Compound, Case, Method, Remark, Mixing enthalpy ΔH_mix with respect to ZrTe2 and ZrSe2 in the same 2D structure [meV atom⁻¹]
Zr2Te3Se, ultrathin sheet, HSE06, doubtful: it includes the strain energy of another functional's geometry, 10.54
ZrTeSe, ultrathin sheet, PBEsol, doubtful: the cell and its end members may not have kept one structure, 5.117